amorphous mixed oxide of indium, gallium and zinc in the atomic proportions 1:1:2, O atom (bonded to 2 In and 2 Zn; 3.66 Å from the defect) at interstitial H (charge +1; as a hydroxyl; nearest metals In at 2.5 Å, Zn at 2.5 Å, In at 2.7 Å, In at 2.7 Å and Zn at 2.7 Å) / r2SCAN (remark: not checked against measurements; a learned potential made the glass; without the cell's charged background, about 0.2 eV higher per unit of positive charge; with the core hole its sign may differ) / initial-state O 1s binding-energy shift (relative to its element's mean in the defect-free film) -0.54 eV / initial-state O 1s binding-energy shift (relative to the same atom without the defect) 0.13 eV
thermal ALD of RuAl on Al-terminated RuAl(100) from Ru(tmm)(CO)3, then AlH(CH3)2, doses: 10 Pa for 2 s then 100 Pa for 10 s, with 5 s purges, tmm: trimethylenemethane / a mean-field microkinetic model on optB88-vdW//rev-vdW-DF2 (worse than guessing on published processes) (remark: this model missed its lab check; growth from the precursor alone may be false; the model has no sink for the precursor's carbon, so any that stays limits growth; the cycles deposit an excess of the co-reactant's metal, with solid Al2O3 favoured; the co-reactant alone keeps depositing its own metal) / net Al growth per cycle (300 °C) 4.8 atoms/nm² / net Ru growth per cycle (300 °C) 0.00 atoms/nm²
unsupported slab model of β-Ga2O3(-201) built from 6 cation layers of the C2/m crystal, indexed on a 12.2 × 3.0 × 5.8 Å cell, 2×1 cell, with 1 × (O replaced by 2 F) on each face per 45 Å² cell / r2SCAN+rVV10 (remark: not checked against measurements) / mean bond length of F bound to 1 cation (at the surface) 1.74 Å / mean Bader charge of F bound to 1 cation (at the surface) -0.71 e / mean bond length of F bound to 3 cations (at the surface) 2.08 Å / mean Bader charge of F bound to 3 cations (at the surface) -0.77 e / mean bond length of O bound to 3 cations (at the surface) 1.88 Å / mean Bader charge of O bound to 3 cations (at the surface) -1.27 e
He–Ru pair (neutral atoms, isolated), zero of energy at infinitely separated atoms, lowest electronic state obtained / scalar-relativistic CCSD(T) (remark: not checked against measurements) / interaction energy (0.8 Å apart) 40.67 eV / interaction energy (0.9 Å apart) 24.94 eV / interaction energy (1 Å apart) 15.31 eV / interaction energy (1.1 Å apart) 9.376 eV / interaction energy (1.2 Å apart) 5.779 eV / interaction energy (1.3 Å apart) 3.638 eV
the reaction Hf(NH2)I* + H* → Hf(NH2)* + HI* on Hf/N-terminated HfN(100) / r2SCAN+rVV10//rev-vdW-DF2 (remark: the same calculation in rev-vdW-DF2 missed its lab check; the program warned about an electronic state; close to its periodic image, so may depend on the cell's size; freeing the products takes more than this barrier; probably too high; only an estimate, as no saddle converged; a reactant or product has no intact minimum) / activation barrier from the separately adsorbed reactants 3.02 eV
B2Zr in P6/mmm, No. 191, structure type AlB2, shear plane (11-22), shear direction [-1-123], other σij = 0 / PBEsol (remark: the same calculation in r2SCAN missed its lab check) / ideal shear strength (first peak of the true stress) 42.6 GPa
Mg-doped wurtzite ZnO with Mg on 16.7% of cation sites, (0001) thin film under -3% biaxial strain, one quasirandom Zn40Mg8O48 supercell / PBEsol (remark: not checked against measurements) / longitudinal sound speed along c at open circuit 7.17 km/s
one Na atom on an ideal, vacancy-free InSe ML membrane (freestanding), initial adsorption site, periodic layer of 64 atoms per supercell / HSE06+rVV10 on r2SCAN+rVV10 geometries (remark: the spin state depends on the k-mesh) / highest filled level relative to the vacuum (on the atom's side) -3.68 eV / lowest empty level relative to the vacuum (on the atom's side) -3.54 eV
bare, unpassivated (001) surface of the C54 polymorph of TiSi2, surface Ti atom (bonded to 6 Si, and to N of the adsorbate; 0.1 Å below the adsorbate-free surface's top heavy atom) beside adsorbed atomic N, surface concentration Γ = 0.64 nm⁻² / r2SCAN on r2SCAN+rVV10 geometries (remark: the thin slab distorts; the surface is metastable, as it has a lower form) / Bader charge of Ti (ground state) 1.28 e / Bader charge of Ti (with the core hole, counting its charge) 0.88 e
gaseous V(O)Me⁺, cation of: methyloxovanadium / ωB97M-V//ωB97X-D3(BJ) / ground-state spin multiplicity 2
diamond cubic Si in Fd-3m, Au on Si's site next to N on Si's site, charge -1, Cs symmetry, local vibrational mode: the 2nd highest of 2 / PBEsol at r2SCAN's lattice / harmonic wavenumber (64-site cell, one k-point) 628 cm-1
Cr–As pair (neutral atoms, isolated), zero of energy at infinitely separated atoms, lowest electronic state obtained / scalar-relativistic MP2 (remark: not checked against measurements; less sure, as one determinant describes the pair poorly) / interaction energy (1.4 Å apart) 16.58 eV
a free-standing (112) film of 8 cation layers cut from tetragonal (P42/nmc) Hf0.5Zr0.5O2, indexed on a 3.6 × 3.6 × 5.2 Å cell, Hf and Zr in alternate planes, with 3 HF taken up on each face per 37 Å² cell / one-shot HSE06 on r2SCAN+rVV10 orbitals and geometries (remark: not checked against measurements; it may have no barrier to the lower form; only metastable) / surface energy (mean of both faces, relative to the crystal and free HF at 0 K) -0.94 J/m² / energy relative to the bulk monoclinic (P21/c) phase and free HF at 0 K -143.4 meV per cation
amorphous La2O3/amorphous HfO2 heterostructure, O atom (bonded to 2 Hf at 2.05 to 2.09 Å and 2 La at 2.47 to 3.07 Å; 0.4 Å into the amorphous HfO2 from the interface) in a stack / PBEsol ΔSCF on HSE06 geometries (remark: atoms' shifts narrowly missed their lab check; one small model of the interface; includes this model's interface dipole) / core-level O 1s binding-energy shift (relative to the mean line inside the amorphous La2O3) 0.93 eV / initial-state part of the O 1s shift (relative to the mean line inside the amorphous La2O3) 0.68 eV / final-state (screening) part of the O 1s shift (relative to the mean line inside the amorphous La2O3) 0.25 eV
dissociation of MoOCl2⁻ into MoOCl and Cl⁻ in the gas phase / ωB97M-V//ωB97X-D3(BJ) (remark: not checked against measurements) / dissociation energy at 0 K 3.03 eV
rutile SnO2 in P42/mnm, As migration by the interstitial mechanism, path: the lowest for long-range travel, charge +3 / HSE06 (remark: depends on the cell's size; a rival form or path lies close; not checked against measurements) / lowest principal value of the saddle's elastic dipole less the ground state's orientation average (positive if it expands the crystal) -18.8 eV / middle principal value of the saddle's elastic dipole less the ground state's orientation average (positive if it expands the crystal) 7.0 eV / highest principal value of the saddle's elastic dipole less the ground state's orientation average (positive if it expands the crystal) 19.1 eV
MoF5 + Cl⁻ channel of DEA to gaseous MoF5Cl / B2GP-PLYP-D3(BJ)//ωB97X-D3(BJ) (remark: not checked against measurements) / thermochemical threshold energy at 0 K -1.35 eV
a-InGaZnO4, Ga atom (with a share of the trapped electrons; neighbours O at 1.84, 1.88 and 1.89 Å; nearest metal In at 2.63 Å; 2.2 Å from the defect) at an O vacancy holding one H (charge -1; as H on metal; the missing O was bonded to 1 In and 3 Ga; nearest metals Ga at 2.0 Å, Ga at 2.2 Å, Ga at 2.5 Å, In at 2.5 Å and In at 2.9 Å) / r2SCAN (remark: such values missed their lab check; a learned potential made the glass; metals trap two of the electrons, and in HSE06 such forms are almost never as stable as charge +1) / quadrupole coupling C_Q of ⁷¹Ga -14.1 MHz / field-gradient asymmetry η 0.36
dissociation of adsorbed Ta(NH)I to adsorbed TaI and NH on N-terminated ε-TaN(10-11) / RPBE//rev-vdW-DF2 (remark: the saddle has no imaginary mode on a rigid slab) / activation barrier from the adsorbed reactant 0.95 eV
clean (110) facet of W, reaction Hf(NMe2)4 → C8H23HfN4* + H* (by C-H scission; Hf(NMe2)4 = tetrakis(dimethylamido)hafnium) at a full inhibitor layer of acetic acid (bound by AcOH → C2H3O2* + ½ H2; 7.4 per nm²), less one molecule per cell,, 1.48 nm² supercell, gas pressure 10 Pa / transition-state theory on rev-vdW-DF2//r2SCAN+rVV10 (remark: not checked against measurements; a product has no bond to the surface, and might desorb; assumes that the H is carried off; with estimated vibrations) / log10 of the net rate per site in s⁻¹, ignoring competing reactions (150 °C) -28.0 / log10 of the net rate per site in s⁻¹, ignoring competing reactions (250 °C) -23.9 / log10 of the net rate per site in s⁻¹, ignoring competing reactions (350 °C) -21.2
amorphous mixed oxide of indium, gallium and zinc in the atomic proportions 3:2:1, O atom (bonded to 2 In, 1 Ga and 1 Zn at 1.94 to 2.18 Å), defect-free quenched configuration #1 / LAK on r2SCAN geometries (remark: such values missed their lab check; a learned potential made the glass) / quadrupole coupling C_Q of ¹⁷O -2.55 MHz
B20 AlPt in P213, No. 198, r2SCAN-relaxed structure / LAK / product ρλ of resistivity and mean free path (constant mean free path) 39.8 ×10⁻¹⁶ Ω m²
Ta-terminated rock-salt TaN(111) / CsCl-type NiAl(110) junction, lower crystal first, 11:8 ratio of surface cells, max. strain 1.8%, 8° between close-packed directions of adjacent crystals / LAK + Landauer transport (remark: the same calculation in r2SCAN missed its lab check on sharp joins of pure metals; an idealized interface) / specific resistance 1.62 fΩ m² / mean electron reflection probability (incident from the lower TaN) 75.1 % / mean electron reflection probability (incident from the upper NiAl) 59.7 % / Landauer conductance per area 0.4150 ×10¹⁵ S/m²
the bcc W(110) / 7 atomic planes of N-terminated rock-salt TiN(111) / fcc Cu(111) junction, listed from the bottom up, matched at 10:9:12 surface cells, strained by up to 2.2%, each crystal's close-packed rows turned from the last one's by 0° then 29° / PBEsol with spin–orbit coupling + Landauer transport (remark: the same calculation in r2SCAN missed its lab check on sharp joins of pure metals; an idealized interface) / specific resistance 9.63 fΩ m² / mean electron reflection probability (incident from the lower W) 88.1 % / mean electron reflection probability (incident from the upper Cu) 91.6 % / Landauer conductance per area 0.09332 ×10¹⁵ S/m²